HfTiSiGe (No. 47); DFT (PBEsol); softest optical mode frequency at q = 0 (negative if unstable) 48.09 cm^-1
SrLaFe2O6 (P4/mmm), +2% uniaxial strain along [001], other dimensions held; DFT (PBEsol); mean distance to the closest neighbouring atom 2.067 angstrom; shortest La nearest-neighbour distance 2.664 angstrom; maximum distance from La to its first-shell neighbors 2.689 angstrom
TaNbO₄ (No. 14); r2SCAN meta-GGA; formation energy from the elements -2.83 eV/atom
ZrTaSi₂ (No. 166), on the lattice of TiTaSi2; DFT (PBE); DOS within ~0.2 eV of E_F 0.553 states/eV per atom; mean carrier speed at the Fermi energy 4.336 10⁵ m/s; direction-averaged ω_p 4.559 eV; free-carrier plasma energy in the ab plane 4.672 eV; intraband plasma frequency ω_p (E ∥ c) 4.323 eV; ⟨ρλ⟩ (orientational average) 11.88 10⁻¹⁶ Ω m²
K5CoP2 (P63/mmc); DFT (PBE); mean atomic volume 32.0 A^3/atom
Ti₂WMoAl₁₂ (No. 139), at 9 GPa; DFT (PBEsol); volumetric change -5.900 %
LiW3S6 (P-3m1); LAK; DOS within ~0.2 eV of E_F 0.453 states/eV per atom
spinel cobalt ferrite (No. 227); r2SCAN meta-GGA; magnetic moment 0.99 μB per atom [experiment: saturation moment per atom = 0.529 μB (spinel, 0 K)]
TaWCu6 (P4/mmm); r2SCAN meta-GGA; mean atomic volume 13.3 A^3/atom
BaCaZr2O6 (I-42m); MACE-MPA-0+D3(BJ) (machine-learned potential) (remark: without LO-TO splitting); highest phonon wavenumber at q = 0 (without LO–TO splitting) 762 cm^-1
MgAg (No. 221), on the lattice of YAg; DFT-LDA; DOS within ~0.2 eV of E_F 0.323 states/eV per atom; mean carrier speed at the Fermi energy 12.83 10⁵ m/s
TiZrS₄ (No. 156); PBE+D3(BJ) (remark: doubtful: the gap is so narrow that the bands may be inverted); hole effective mass m_h* harmonically averaged over directions 0.565 m₀
rhombohedral lanthanum aluminate, +1% biaxial strain in the (0001) plane; DFT (PBEsol); length of lattice vector a 5.406 angstrom; unit cell dimension c 12.98 angstrom; crystal density 6.484 g/cm³; mean distance to the closest neighbouring atom 2.026 angstrom; shortest Al nearest-neighbour distance 1.911 angstrom; maximum distance from Al to its first-shell neighbors 1.911 angstrom [experiment: unstrained LaAlO3 (perovskite, R-3c): density = 6.532 g/cm³ (from unit-cell volume); unstrained LaAlO3 (pseudo-cubic perovskite, R-3c): a = 3.79 Å (single crystal, pseudo-cubic lattice parameter)]
MnCoSeTe, nanosheet; revPBE (remark: doubtful); DOS within ~0.2 eV of E_F 0.881 states/eV per atom; spin polarisation in the vicinity of the Fermi level 32.77 %; highest spin moment of any atom 2.959 μB
MgAg4Cd2Sn (R-3m); DFT (PBE); formation energy from the elements -0.07 eV/atom
PbSiC2 (P3m1); WC; calculated E_gap 0.25 eV